{"formula": "monoclinic CsScIBr3", "sg": "P21/c, monoclinic", "xc": "HSE06", "volume [Å³ per atom]": 42}
{"formula": "trigonal Cu15Zn8GeS24", "sg": "P3m1, trigonal", "case": "(11-20) surface", "xc": "r2SCAN", "surface energy [J/m²]": 0.6}